Crystal & Symmetry & Functional & Result \\
\hline
Ba$_{2}$LaWO$_{6}$ & C2/m, #12 & r²SCAN+U & density-of-states mass of conduction electrons 1.8 m_e; conduction band effective density of states N$_{c}$ at room temperature 6.1e+19 per cm³; energy offset of the next same-spin conduction band 0.16 eV; valence-band hole effective mass 4.8 m_e; valence-band density-of-states effective mass 6.2 m_e; effective density of states in the valence band at room temperature 3.8e+20 per cm³ \\
Cs$_{2}$PbThS$_{4}$ & P2/m, #10 & r²SCAN+rVV10 & density-of-states mass of conduction electrons 0.87 m_e; conduction band effective density of states N$_{c}$ at room temperature 2e+19 per cm³; energy distance from the lowest conduction band to the next 0.67 eV; valence-band hole effective mass 0.71 m_e; valence-band density-of-states effective mass 1.1 m_e; effective density of states in the valence band at room temperature 2.7e+19 per cm³ \\
Na$_{3}$SmTm$_{2}$O$_{6}$ & C2/m, #12 & r2SCAN meta-GGA & density-of-states mass of conduction electrons 0.43 m_e; conduction band effective density of states N$_{c}$ at room temperature 7e+18 per cm³; energy distance from the lowest conduction band to the next 1.29 eV; valence-band hole effective mass 3.3 m_e; valence-band density-of-states effective mass 9.3 m_e; effective density of states in the valence band at room temperature 7.2e+20 per cm³ \\
Rb3UCl7 & Cm & r²SCAN+U & density-of-states mass of conduction electrons 17 m_e; conduction band effective density of states N$_{c}$ at room temperature 1.7e+21 per cm³; energy offset of the next same-spin conduction band 0.18 eV; E$_{CBM}$(opposite spin) − E$_{CBM}$ 1.04 eV; valence-band hole effective mass 49 m_e; valence-band density-of-states effective mass 12 m_e \\
C$_{8}$H$_{6}$F$_{3}$N$_{5}$O$_{2}$ & P-1, #2 & r²SCAN+rVV10 & density-of-states mass of conduction electrons 7.7 m_e; conduction band effective density of states N$_{c}$ at room temperature 5.3e+20 per cm³; energy distance from the lowest conduction band to the next 0.11 eV; valence-band hole effective mass 6.1 m_e; valence-band density-of-states effective mass 5.7 m_e; effective density of states in the valence band at room temperature 3.4e+20 per cm³ \\
CsPaTeO6 & Imma & r2SCAN meta-GGA & density-of-states mass of conduction electrons 2.0 m_e; conduction band effective density of states N$_{c}$ at room temperature 7e+19 per cm³; energy distance from the lowest conduction band to the next 0.53 eV; valence-band hole effective mass 3.0 m_e; valence-band density-of-states effective mass 2.5 m_e; effective density of states in the valence band at room temperature 1e+20 per cm³ \\
C34H26F2N10O4Pd & P-1 & r²SCAN+rVV10 & density-of-states mass of conduction electrons 7.2 m_e; conduction band effective density of states N$_{c}$ at room temperature 4.8e+20 per cm³; energy distance from the lowest conduction band to the next 0.12 eV; valence-band hole effective mass 3.6 m_e; valence-band density-of-states effective mass 4.4 m_e; effective density of states in the valence band at room temperature 2.3e+20 per cm³ \\
Na$_{2}$Ca$_{3}$NpO$_{6}$ & C2/m, #12 & r2SCAN meta-GGA & density-of-states mass of conduction electrons 18 m_e; conduction band effective density of states N$_{c}$ at room temperature 1.9e+21 per cm³; energy offset of the next same-spin conduction band 0.05 eV; valence-band hole effective mass 37 m_e; valence-band density-of-states effective mass 21 m_e; effective density of states in the valence band at room temperature 2.5e+21 per cm³ \\
K$_{2}$Cu$_{2}$ZrTe$_{4}$ & C222, #21 & r²SCAN+rVV10 & density-of-states mass of conduction electrons 0.76 m_e; conduction band effective density of states N$_{c}$ at room temperature 1.7e+19 per cm³; energy distance from the lowest conduction band to the next 0.33 eV; valence-band hole effective mass 0.68 m_e; valence-band density-of-states effective mass 0.72 m_e; effective density of states in the valence band at room temperature 1.5e+19 per cm³ \\
Sr$_{2}$MgRhO$_{6}$ & I4/m, #87 & r2SCAN meta-GGA & density-of-states mass of conduction electrons 1.2 m_e; conduction band effective density of states N$_{c}$ at room temperature 3.4e+19 per cm³; energy offset of the next same-spin conduction band 0.51 eV; valence-band hole effective mass 4.0 m_e; valence-band density-of-states effective mass 7.2 m_e; effective density of states in the valence band at room temperature 4.8e+20 per cm³ \\
Cs$_{2}$Sc$_{2}$ZrS$_{6}$ & C2/m, #12 & r²SCAN+rVV10 & density-of-states mass of conduction electrons 1.4 m_e; conduction band effective density of states N$_{c}$ at room temperature 4.3e+19 per cm³; energy distance from the lowest conduction band to the next 0.35 eV; valence-band hole effective mass 0.71 m_e; valence-band density-of-states effective mass 2.0 m_e; effective density of states in the valence band at room temperature 7.3e+19 per cm³ \\
RbK2CdH5 & I4/mcm & r2SCAN meta-GGA & density-of-states mass of conduction electrons 1.6 m_e; conduction band effective density of states N$_{c}$ at room temperature 5.1e+19 per cm³; energy distance from the lowest conduction band to the next 0.01 eV; valence-band hole effective mass 2.3 m_e; valence-band density-of-states effective mass 2.4 m_e; effective density of states in the valence band at room temperature 9.1e+19 per cm³ \\
Na$_{4}$ScPu$_{3}$S$_{8}$ & R-3m, #166 & r2SCAN meta-GGA & density-of-states mass of conduction electrons 16 m_e; conduction band effective density of states N$_{c}$ at room temperature 1.6e+21 per cm³; energy offset of the next same-spin conduction band 0.00 eV; E$_{CBM}$(opposite spin) − E$_{CBM}$ 0.55 eV; valence-band density-of-states effective mass 17 m_e; effective density of states in the valence band at room temperature 1.8e+21 per cm³ \\
BaSrCrO$_{4}$ & P2$_{1}$/m, #11 & r²SCAN+U & density-of-states mass of conduction electrons 1.9 m_e; conduction band effective density of states N$_{c}$ at room temperature 6.4e+19 per cm³; energy offset of the next same-spin conduction band 0.13 eV; valence-band hole effective mass 41 m_e; valence-band density-of-states effective mass 19 m_e; effective density of states in the valence band at room temperature 2.1e+21 per cm³ \\
SrCaSi$_{2}$P$_{4}$ & I-4, #82 & r2SCAN meta-GGA & density-of-states mass of conduction electrons 2.4 m_e; conduction band effective density of states N$_{c}$ at room temperature 9.2e+19 per cm³; energy distance from the lowest conduction band to the next 0.27 eV; valence-band hole effective mass 0.48 m_e; valence-band density-of-states effective mass 0.50 m_e; effective density of states in the valence band at room temperature 8.8e+18 per cm³ \\
CaYGa$_{3}$O$_{7}$ & Cmm2, #35 & r2SCAN meta-GGA & density-of-states mass of conduction electrons 0.41 m_e; conduction band effective density of states N$_{c}$ at room temperature 6.6e+18 per cm³; energy distance from the lowest conduction band to the next 1.65 eV; valence-band hole effective mass 3.2 m_e; valence-band density-of-states effective mass 5.1 m_e; effective density of states in the valence band at room temperature 2.9e+20 per cm³ \\